According to WC, HfGeO4 (Cmmm) has an average electron effective mass of 0.32 m₀.

According to rev-vdW-DF2, Pb4SSe3 (Pmm2) (remark: doubtful) has an average electron effective mass of 0.14 m₀.